DFT results

Mn substituting for V (next to 8 V) in V7Ru (space group Im-3m) (1 in 28) was studied in HSE06, where its density of states within about 0.4 eV of the Fermi energy equals 0.940 states/eV per atom. MnFeNi₂(112̄0) surface (space group R3m) (7.3 Å thick film) was studied in r2SCAN, where its total magnetic moment per atom equals 2.04 μB per atom. Within LDA, Ni2AuZn (space group P4/mmm) is found to have a density of states within about 0.4 eV of the Fermi energy of 1.118 states/eV per atom, a spin polarization near EF of -21.80 % and a highest spin moment of any atom of 0.208 μ_B. Within r2SCAN, S substituting for O in Sr₂CuO₂Cl (space group R3̄m) (1-in-8 replacement) is found to have an energy of substitution of 2.30 eV.